Simulation summary

1. Ag-for-Zr substitution in amorphous Zr41Si11N48, mean value over the sites sampled: PBEsol on r2SCAN geometries (remark: not checked against measurements; a learned potential made the glass) E_sub (vs. bulk Ag and bulk Zr) 4.04 eV
2. CoSi(100) slab with one Zr atom substituted at the Si site 0.6 Å below its Co/Si-terminated surface: BEEF-vdW on rescaled rev-vdW-DF2 geometries (remark: the same calculation in rev-vdW-DF2 missed its lab check on pure metals; the clean slab may be magnetic) substitutional energy of Zr at the Si site (μ_Zr and μ_Si from the pure solids) 0.32 eV
3. TiSi(210) slab with one Sn atom substituted at the Ti site 5.1 Å below its Si/Ti-terminated surface, cell axes ordered b < c < a: r2SCAN+rVV10 on rescaled rev-vdW-DF2 geometries (remark: the same calculation in rev-vdW-DF2 missed its lab check on pure metals) impurity formation energy E_form for Sn in place of Ti, relative to the elemental solids α-Sn and Ti 4.89 eV
4. Li-for-Ni substitution in amorphous Ni60Nb40, mean value over the sites sampled: PBEsol on r2SCAN geometries (remark: not checked against measurements; a learned potential made the glass; only 2 sites gave a value) E_sub (vs. bulk Li and bulk Ni) 1.19 eV
5. one iridium atom incorporated substitutionally on the titanium sublattice 4.5 Å beneath the C49-TiSi2(021) surface terminated by silicon, cell axes ordered a < c < b: BEEF-vdW on rescaled rev-vdW-DF2 geometries (remark: the same calculation in rev-vdW-DF2 missed its lab check on pure metals; the real surface would probably be partly covered by its own adatoms) substitutional energy of Ir at the Ti site (μ_Ir and μ_Ti from the pure solids) 2.13 eV
6. CoSi2(110) slab with one Ni atom substituted at the Si site 3.8 Å below its Co/Si-terminated surface: RPBE on rescaled rev-vdW-DF2 geometries (remark: the same calculation in rev-vdW-DF2 missed its lab check on pure metals) E_sub (Ni replacing Si, vs. solid Si and FM solid Ni) 0.90 eV
7. N-terminated ε-TaN(10-11) with one Ta atom 0.9 Å below the surface replaced by S, S moves off-site on relaxation: rev-vdW-DF2 (remark: this method missed its lab check on pure metals; metastable, as the impurity lies over 1 eV lower away from the site) substitution energy of S for Ta (S referenced to gas-phase H2S minus H2, Ta to solid Ta) 2.17 eV, energy of segregation from the corresponding site 3.3 Å deep to this site (negative if favorable) -2.80 eV
8. one Pd atom filling a single Zr vacancy 1.1 Å beneath the Si-terminated (021) facet of ZrSi2, axis convention c < a < b: rev-vdW-DF2 (remark: this method missed its lab check on pure metals) substitutional energy of Pd at the Zr site (μ_Pd and μ_Zr from the pure solids) 1.67 eV, energy of segregation from the corresponding site 4.6 Å deep to this site (negative if favorable) -1.23 eV
9. K on Ta's site in amorphous Ni50Ta50, mean over sites: r²SCAN (remark: not checked against measurements; a learned potential made the glass; only 2 sites gave a value) E_sub (vs. bulk K and bulk Ta) 5.62 eV
10. Bi-for-Ti substitution in amorphous Ti42Si8N50, mean value over the sites sampled: r²SCAN (remark: not checked against measurements; a learned potential made the glass) E_sub (vs. bulk Bi and bulk Ti) 5.20 eV
11. MnP-type RhSi(011) slab with one Nb-for-Si substitution 2.6 Å from its Si-terminated surface, axes chosen so that b < a < c: r2SCAN+rVV10 on rescaled rev-vdW-DF2 geometries (remark: the same calculation in rev-vdW-DF2 missed its lab check on pure metals) substitutional energy of Nb at the Si site (μ_Nb and μ_Si from the pure solids) 1.46 eV
12. single rhodium atom substituted into the niobium lattice 4.6 Å beneath the (110) face: r2SCAN+rVV10 on rescaled rev-vdW-DF2 geometries (remark: the same calculation in rev-vdW-DF2 missed its lab check on pure metals) substitutional energy of Rh at the Nb site (μ_Rh and μ_Nb from the pure solids) -1.47 eV
13. RuAl(110) slab with one Ir atom substituted at the Ru site 4.2 Å below its Al/Ru-terminated surface: BEEF-vdW on rescaled rev-vdW-DF2 geometries (remark: the same calculation in rev-vdW-DF2 missed its lab check on pure metals) substitutional energy of Ir at the Ru site (μ_Ir and μ_Ru from the pure solids) -0.81 eV
14. substitutional Pd on one Si site 5.1 Å below the Si-terminated PtSi(011) surface, axes chosen so that b < a < c: BEEF-vdW on rescaled rev-vdW-DF2 geometries (remark: the same calculation in rev-vdW-DF2 missed its lab check on pure metals) substitutional energy of Pd at the Si site (μ_Pd and μ_Si from the pure solids) 0.83 eV
15. Bi-for-Cu substitution in amorphous Cu50Ta50, mean value over the sites sampled: RPBE on r2SCAN geometries (remark: not checked against measurements; a learned potential made the glass; only 2 sites gave a value) E_sub (vs. bulk Bi and bulk Cu) 1.53 eV
16. H in place of one Ru atom 0.2 Å below the Ru/Si-terminated CsCl-type RuSi(110) surface, H sits at the side of the vacancy, whose formation is included: rev-vdW-DF2 (remark: this method missed its lab check on pure metals) H-for-Ru substitution energy vs. ½ H2(g) and bulk Ru 1.14 eV, energy of segregation from the corresponding site 4.2 Å deep to this site (negative if favorable) -1.61 eV
17. single rhodium atom substituted into the iridium lattice 3.8 Å beneath the (100) face: r2SCAN+rVV10 on rescaled rev-vdW-DF2 geometries (remark: the same calculation in rev-vdW-DF2 missed its lab check on pure metals; the real surface reconstructs, unlike this one) substitutional energy of Rh at the Ir site (μ_Rh and μ_Ir from the pure solids) -0.10 eV
18. single niobium atom substituted into the copper lattice 1.8 Å beneath the (100) face: BEEF-vdW on rescaled rev-vdW-DF2 geometries (remark: the same calculation in rev-vdW-DF2 missed its lab check on pure metals) substitutional energy of Nb at the Cu site (μ_Nb and μ_Cu from the pure solids) 1.10 eV, energy of segregation from the corresponding site 5.4 Å deep to this site (negative if favorable) -0.04 eV
19. Si-terminated Mo3Si(110) with one Si atom in the surface plane replaced by Rh: BEEF-vdW on rescaled rev-vdW-DF2 geometries (remark: the same calculation in rev-vdW-DF2 missed its lab check on pure metals) substitutional energy of Rh at the Si site (μ_Rh and μ_Si from the pure solids) 1.45 eV, energy of segregation from the corresponding site 3.2 Å deep to this site (negative if favorable) 0.18 eV
20. one substitutional Sn at a first-layer Si site on Mo/Si-terminated MoSi2(110) in its tetragonal form, Sn moves off-site on relaxation: r2SCAN+rVV10 on rescaled rev-vdW-DF2 geometries (remark: the same calculation in rev-vdW-DF2 missed its lab check on pure metals) impurity formation energy E_form for Sn in place of Si, relative to the elemental solids α-Sn and Si 0.25 eV, energy of segregation from the corresponding site 4.5 Å deep to this site (negative if favorable) -1.84 eV
21. one Rh atom filling a single Ir vacancy 3.5 Å beneath the Si-terminated (011) facet of IrSi, axes chosen so that b < a < c: r2SCAN+rVV10 on rescaled rev-vdW-DF2 geometries (remark: the same calculation in rev-vdW-DF2 missed its lab check on pure metals) substitutional energy of Rh at the Ir site (μ_Rh and μ_Ir from the pure solids) -0.33 eV
22. H in place of one Si atom 5.1 Å below the Si/Ti-terminated Ti5Si3(0001) surface, H sits at the side of the vacancy, whose formation is included: rev-vdW-DF2 (remark: this method missed its lab check on pure metals) H-for-Si substitution energy vs. ½ H2(g) and bulk Si 2.96 eV
23. single Sc-for-Al substitution 4.1 Å under the mixed Al–Co termination of CoAl(110): rev-vdW-DF2 (remark: this method missed its lab check on pure metals) substitutional energy of Sc at the Al site (μ_Sc and μ_Al from the pure solids) 0.62 eV
24. Mg in place of one Ni atom in the top plane of the ferromagnetic Ni(100) surface: RPBE on rescaled rev-vdW-DF2 geometries (remark: the same calculation in rev-vdW-DF2 missed its lab check on pure metals) substitution energy ΔE_sub (Mg source: solid Mg, Ni sink: bulk ferromagnetic Ni) -1.03 eV, energy of segregation from the corresponding site 5.2 Å deep to this site (negative if favorable) -0.89 eV
25. Nb in place of one Cu atom 1.0 Å below the Al-terminated θ-CuAl2(001) surface: BEEF-vdW on rescaled rev-vdW-DF2 geometries (remark: the same calculation in rev-vdW-DF2 missed its lab check on pure metals) substitutional energy of Nb at the Cu site (μ_Nb and μ_Cu from the pure solids) 0.76 eV
26. single Nb-for-N substitution in the top atomic plane of a TiN(100) slab, Nb moves off-site on relaxation: r2SCAN+rVV10 on rescaled rev-vdW-DF2 geometries (remark: the same calculation in rev-vdW-DF2 missed its lab check on pure metals) substitution energy of Nb for N, Nb from solid Nb, N returned to gaseous NH3 minus 3/2 H2 5.49 eV, energy of segregation from the corresponding site 4.3 Å deep to this site (negative if favorable) -5.81 eV
27. Ga-for-W substitution in amorphous W2C, mean value over the sites sampled: RPBE on r2SCAN geometries (remark: not checked against measurements; a learned potential made the glass) E_sub (vs. bulk Ga and bulk W) 0.71 eV
28. Zr-for-W substitution in amorphous W50Si20N30, mean value over the sites sampled: RPBE on r2SCAN geometries (remark: not checked against measurements; a learned potential made the glass) E_sub (vs. bulk Zr and bulk W) -1.55 eV